First-principles data

According to r2SCAN+rVV10, orthorhombic GaTeI (space group Pnnm, #58) has a net spin moment of 0.00 μ_B/atom.
According to DFT (r2SCAN), orthorhombic CsYBeTe<sub>3</sub> (space group Cmcm, #63) has a crystallographic density D<sub>x</sub> of 4.74 g/cc, a formation energy ΔE<sub>cp</sub> relative to the most competing phases of 17 meV/atom and an atomisation energy per atom of 3.82 eV per atom.
At the DFT (r2SCAN) level, Rb3ZrF7 (space group P4/mbm) shows a crystallographic density D<sub>x</sub> of 3.84 g/cc, a formation energy ΔE<sub>cp</sub> relative to the most competing phases of 32 meV/atom and an atomisation energy per atom of 4.79 eV per atom.
At the GW (G0W0 from r2SCAN) level, orthorhombic MgCdGeSe<sub>4</sub> (space group Pnma, #62) (start: r²SCAN) shows a calculated band gap E<sub>g</sub> of 2.06 eV.
At the DFT (r2SCAN) level, MoBeB (space group P-6m2) shows a r2SCAN electron-phonon resistivity at 300 K in the lowest-resistivity direction of 6.50 uOhm cm, a ρ<sub>max</sub>/ρ<sub>min</sub> over crystal directions in r2SCAN of 1.6, an electrical resistivity due to phonon scattering at 77 K, calculated with Ziman's formula and the r2SCAN functional of 0.70 uOhm cm, a temperature coefficient of the phonon-limited resistivity at 300 K in r2SCAN of 0.436 % per K, a Drude relaxation time at 300 K (r2SCAN) of 15.8 fs and a Drude plasma frequency calculated with r2SCAN of 5.98 eV.
According to r2SCAN+rVV10, orthorhombic YSeBr (space group Pmmn, #59) has an energy separation to the next band at the valence band maximum of 0.08 eV, a minimum energy separation to the next conduction band for states near the CBM of 0.00 eV, a smallest energy separation to the next band among states near the valence band maximum of 0.03 eV, an absolute CBM offset between spin channels of 0.00 eV, an abs(E<sub>v</sub>↑ − E<sub>v</sub>↓) of 0.00 eV and a hole effective mass averaged in the layer plane of 0.55 m_0.
At the DFT (r2SCAN) level, hexagonal Sc<sub>2</sub>(HPO<sub>3</sub>)<sub>3</sub> (space group P6<sub>3</sub>/m, #176) shows a calculated band gap E<sub>g</sub> of 5.33 eV.
At the r2SCAN+rVV10 level, orthorhombic K<sub>2</sub>TiP<sub>2</sub> (space group Ibam, #72) shows a calculated Kane energy at the minimum direct band gap of 0.00 eV.
According to r2SCAN+rVV10, rhombohedral LaCoBe<sub>2</sub> (space group R-3m, #166) has a crystallographic density D<sub>x</sub> of 5.70 g/cc, a formation energy ΔE<sub>cp</sub> relative to the most competing phases of 178 meV/atom, an atomisation energy per atom of 4.23 eV per atom and a D(E<sub>F</sub>) of 0.75 per eV per atom.
At the r2SCAN+rVV10 level, orthorhombic PbICl (space group Pnma, #62) shows an electron band mass of 0.43 m_0.
At the rev-vdW-DF2 level, rhombohedral Ge<sub>7</sub>Sb<sub>2</sub>Se<sub>10</sub> (space group R-3m, #166) shows an atomic volume of 25.2 Å³ per atom.
According to DFT (r2SCAN), orthorhombic ThCr<sub>2</sub>B<sub>6</sub> (space group Immm, #71) has a r2SCAN electron-phonon resistivity at 300 K in the lowest-resistivity direction of 12.62 uOhm cm, a ρ<sub>max</sub>/ρ<sub>min</sub> over crystal directions in r2SCAN of 1.68, an electrical resistivity due to phonon scattering at 77 K, calculated with Ziman's formula and the r2SCAN functional of 0.86 uOhm cm, a temperature coefficient of the phonon-limited resistivity at 300 K in r2SCAN of 0.517 % per K, an electron momentum relaxation time at 300 K (Drude model) of 25.1 fs and a Drude plasma frequency calculated with r2SCAN of 3.41 eV.